Calculated properties

With r2SCAN+rVV10, we obtain for TaVO4 (space group No. 113) (spins ferromagnetic) a highest spin magnetic moment among all atomic sites of 1.790 μ_B.